DFT results

| compound | case | theory | remark | isotropic ¹H HFCC [MHz] | ¹H hyperfine interaction along the principal axis of weakest coupling [MHz] | intermediate-magnitude principal value of the ¹H hyperfine tensor [MHz] | A_max(¹H) (hyperfine principal value of largest magnitude) [MHz] |
|---|---|---|---|---|---|---|---|
| low-density amorphous InGaZnO4 (4.75 g/cm³) | H atom (no metal; nearest O at 2.91 and 3.33 Å; H at 0.747 Å) at an O vacancy holding two H (charge +1; as H2; the missing O was bonded to 1 Ga and 2 Zn; nearest metals Ga at 1.8 Å, Zn at 2.6 Å, Zn at 2.8 Å, In at 3.1 Å and Ga at 3.7 Å) | HSE06 on r2SCAN geometries | not checked against measurements; a learned potential made the glass; the structure isn't a minimum in HSE06; this form is never the stable one in HSE06 | 2.6 | 1.0 | 1.5 | 5.3 |